barium titanium oxide Ba3Ti4O9 in #166, V_Ti^{0} (site 1 of 2), 32-site supercell
functional: HSE06
total spin magnetic moment of the cell: 4 μB
maximum atom-resolved spin moment: 0.825 μB

Fr4AuCl3 in Cmmm, neutral Fr interstitial, 32-atom cell
functional: CAM-B3LYP
remark: doubtful
total spin magnetic moment of the cell: 1 μB

YSiO in #166, V_Si^{0}, 24-site supercell
functional: r²SCAN
remark: doubtful
total spin magnetic moment of the cell: 0.222 μB
maximum atom-resolved spin moment: 0.015 μB

lanthanum bismuth oxide La2BiO5 in #5, V_La^{0} (site 3 of 4), 32-site supercell
functional: PBEsol
total spin magnetic moment of the cell: 1 μB
maximum atom-resolved spin moment: 0.437 μB

rhodium fluoride RhF3 in #227, O_F, 8.33% O doping
functional: LDA
total spin magnetic moment of the cell: 1 μB
maximum atom-resolved spin moment: 0.271 μB

HfO2 in P42/nmc, Cr substituting for Hf, 1 in 8
functional: LDA+U
total spin magnetic moment of the cell: 2.001 μB
maximum atom-resolved spin moment: 2.048 μB

indium gallium aluminum antimonide In2Ga3Al2Sb7 in #44, Al_i^{0}, 28-site supercell
functional: LDA
remark: doubtful
total spin magnetic moment of the cell: 0.000 μB
maximum atom-resolved spin moment: 0.000 μB

Be2SeTe in #122, Bi_Te, 1/16 substitution
functional: PBEsol
remark: doubtful: the moment doesn't fit the electron count, so bands are partly filled on this k-mesh
total spin magnetic moment of the cell: 0.751 μB
maximum atom-resolved spin moment: 0.123 μB

Cu2HgSiSe4 in Pmn21, W substituting for Hg, 1 in 4
functional: r²SCAN
total spin magnetic moment of the cell: 1.926 μB
maximum atom-resolved spin moment: 1.051 μB

sodium ruthenium fluoride NaRuF6 in #148, Fe_Ru, 1/4 substitution
functional: PBEsol
remark: doubtful
total spin magnetic moment of the cell: 12 μB
maximum atom-resolved spin moment: 2.178 μB

Mg2AsN3 in #36, Se_N (next to 1 As), 1/24 substitution
functional: LDA
total spin magnetic moment of the cell: 0.976 μB
maximum atom-resolved spin moment: 0.215 μB

ZnN6 in P1, C substituting for N (site 5 of 8), 1 in 24
functional: r²SCAN
total spin magnetic moment of the cell: 1 μB
maximum atom-resolved spin moment: 0.300 μB

calcium niobium oxide Ca2Nb2O7 in #227, Sc_Nb, 1/8 substitution
functional: r²SCAN
total spin magnetic moment of the cell: 2 μB
maximum atom-resolved spin moment: 0.436 μB

SiN2 in #205, Cu_Si, 1/8 substitution
functional: LDA
total spin magnetic moment of the cell: 1 μB
maximum atom-resolved spin moment: 0.386 μB

CdCN2 in #166, Au_Cd, 1/8 substitution
functional: r²SCAN
total spin magnetic moment of the cell: 1 μB
maximum atom-resolved spin moment: 0.421 μB

Li2BaSiSSe3 in #8, Cl_S, 1/8 substitution
functional: PBEsol
total spin magnetic moment of the cell: 1 μB
maximum atom-resolved spin moment: 0.277 μB